Calculated properties

Cu3(PO4)2·H2O in C2/c by r2SCAN+U => energy of formation -1.65 eV/atom
Ta3Nb2W4 in C2/m by r²SCAN => energy of formation -0.07 eV/atom
TiPt2Au in Pmmn by r²SCAN => energy of formation -0.72 eV/atom
monoclinic Tl₂HgBr₄ in C2/m by r2SCAN+rVV10 => energy of formation -0.77 eV/atom
orthorhombic CuNbO₃ in Pnma by r²SCAN => energy of formation -2.08 eV/atom
Rb3KAu2As2 in Pm by r2SCAN+rVV10 => energy of formation -0.59 eV/atom
Ba2TeBr2 in P-3m1 by r2SCAN+rVV10 => energy of formation -2.35 eV/atom
Tl4FeF6 in P4/mnc by r2SCAN+U => energy of formation -2.03 eV/atom
tetragonal CrMnFeGa in I4̄m2 by r²SCAN => energy of formation -0.05 eV/atom
Pb4GeS5 in I4 by r2SCAN+rVV10 => energy of formation -0.56 eV/atom
PbZnMnF6 in P-31c by r2SCAN+U => energy of formation -2.69 eV/atom
hexagonal La₁₀Si₈O₃ in P6/mmm by r²SCAN => energy of formation -1.49 eV/atom
tetragonal MgPt₂Cu in P4/mmm by r²SCAN => energy of formation -0.58 eV/atom
orthorhombic Rb₄H₃Cl in Cmmm by r2SCAN+rVV10 => energy of formation -0.76 eV/atom
cubic ScCoRhGa in F4̄3m by r²SCAN => energy of formation -0.67 eV/atom
orthorhombic Zr₂CuAl₅ in Pbam by r²SCAN => energy of formation -0.53 eV/atom